Simulation summary

Crystal	Symmetry	Functional	Remark	Result
Y2MgAl	P4/mmm	r2SCAN meta-GGA	metallic, and in good metals electrons carry most of the heat	electronic heat conductivity λe at 300 K by the Wiedemann–Franz–Lorenz law 21 W m-1 K-1; K/μ 1.45; longitudinal elastic wave velocity (vl) 5.33 km s⁻¹; transverse wave speed cT 3.19 km s⁻¹; average sound velocity 3.53 km s⁻¹; ΘD 359 K; κL,min 0.76 W m-1 K-1
Ru4CuAl5	P4/mmm	r2SCAN meta-GGA	metallic, and in good metals electrons carry most of the heat	electronic contribution to the thermal conductivity (WF law, PBEsol, 300 K) 62 W m-1 K-1; K/μ 1.81; longitudinal elastic wave velocity (vl) 6.73 km s⁻¹; transverse wave speed cT 3.80 km s⁻¹; average sound velocity 4.22 km s⁻¹; ΘD 532 K; κL,min 1.4 W m-1 K-1